Simulation summary

Q: What does rVV10 give for C12H4F4At2O2 (No. 2) (remark: doubtful)?
A: The electron effective mass is 2.13 m_e.

Q: What does AM05 give for ScInGaAlAs4 (No. 6)?
A: The electron effective mass is 0.09 m_e.

Q: What does DFT-LDA give for C16H22Br6F2N2Sn (No. 2)?
A: The electron effective mass is 2.31 m_e.

Task: estimate the rVV10 result for C38H52N2Se2 (No. 2).
Answer: electron effective mass 1.67 m_e

Q: What does HSE06+D3(BJ) give for C9H5N (No. 2) (P = 3 GPa) (remark: doubtful: the cell isn't fully relaxed)?
A: The electron effective mass is 2.52 m_e.

Q: What does sX-LDA give for C5H7F2N5 (No. 62) (remark: doubtful)?
A: The electron effective mass is 4.89 m_e.

Task: estimate the DFT (r2SCAN) result for K3AsP2 (C2/c) (+0.8% uniaxial strain along [100]).
Answer: electron effective mass 1.98 m_e

Q: What does DFT (PBEsol) give for Ruddlesden-Popper barium orthostannate (No. 139) (-1% [110] uniaxial strain)?
A: The electron effective mass is 0.38 m_e.

Task: estimate the LAK result for GaSiO3 (P-31m) (remark: doubtful: the cell may not be fully relaxed).
Answer: electron effective mass 0.40 m_e

Q: What does DFT (PBEsol) give for YGaF6 (Fm-3m)?
A: The electron effective mass is 0.61 m_e.

Q: What does r²SCAN+D3(BJ) give for C2HgN2Se2 (No. 14) (-1% [010] uniaxial strain)?
A: The electron effective mass is 1.04 m_e.

Task: estimate the DFT (PBEsol) result for InNbO4 (P2/c) (-1% biaxial strain in the (001) plane).
Answer: electron effective mass 1.13 m_e

Task: estimate the hybrid DFT (HSE06) result for magnesium tetraboride (MgB4) (No. 62) ((001) in-plane biaxial strain of +3.6%).
Answer: electron effective mass 0.44 m_e

Q: What does r²SCAN+D3(BJ) give for C8H4As2 (P21/c)?
A: The electron effective mass is 1.33 m_e.

Q: What does HSE06+D3(BJ) give for S2As2O9 (P21/c) (at 2 GPa) (remark: doubtful: the result may have an error that comes from the set-up or the analysis)?
A: The electron effective mass is 1.66 m_e.

Task: estimate the GLLB-SC result for post-perovskite CaPtO3.
Answer: electron effective mass 1.27 m_e

Task: estimate the r²SCAN+D3(BJ)-ATM result for C51H33Cl3O4S4 (No. 1) (P = 2 GPa) (remark: doubtful: the cell isn't fully relaxed).
Answer: electron effective mass 4.98 m_e

Q: What does DFT (r2SCAN) give for Sr2Bi2O2Se3 (C2/m) (+3% biaxial strain in the (001) plane) (remark: doubtful)?
A: The electron effective mass is 0.31 m_e.

Task: estimate the LDA+SOC result for carbon ditelluride (CTe2) (No. 136).
Answer: electron effective mass 0.79 m_e

Q: What does r²SCAN+D3(BJ) give for C2H12Ga2N2 (No. 14) (remark: doubtful)?
A: The electron effective mass is 1.16 m_e.

Task: estimate the HISS+SOC result for CdTaNO2 (No. 99).
Answer: electron effective mass 0.32 m_e

Q: What does optPBE-vdW give for Na2TlPS4 (No. 121)?
A: The electron effective mass is 1.63 m_e.

Q: What does rSCAN give for MgHgTe2 (No. 31) (-0.75% [010] uniaxial strain)?
A: The electron effective mass is 0.10 m_e.

Q: What does HSE03 give for CdMn2O4 (Imma)?
A: The electron effective mass is 0.59 m_e.

Q: What does r²SCAN+rVV10 give for GeBi2Te4 (No. 166) ((10-10) in-plane biaxial strain of +2%)?
A: The electron effective mass is 0.13 m_e.

Task: estimate the rSCAN result for bismuth oxysulfide (Bi2O2S) (No. 58) (under biaxial strain of +1.5% in the (100) plane, other dimensions fixed).
Answer: electron effective mass 0.23 m_e

Task: estimate the r²SCAN+D3(BJ) result for C4H4O2 (P21).
Answer: electron effective mass 1.83 m_e

Q: What does hybrid DFT (HSE06) give for Mg2Zn3S2O3 (P1)?
A: The electron effective mass is 0.25 m_e.

Q: What does LAK give for Al4ZrGeO10 (No. 38)?
A: The electron effective mass is 0.52 m_e.

Task: estimate the DFT (PBEsol) result for YSeS (No. 8).
Answer: electron effective mass 0.37 m_e

Task: estimate the DFT (PBEsol) result for La2OSeF2 (No. 166) (P = 12 GPa).
Answer: electron effective mass 1.31 m_e

Task: estimate the GLLB-SC result for Sr2Ca2SiGe (Imma).
Answer: electron effective mass 0.38 m_e